First-principles data

IrN4F2 (No. 88)
functional: HSE06
calculated band gap: 3.23 eV

Li10Zn8N9 (P31m)
functional: r²SCAN
calculated band gap: 0.00 eV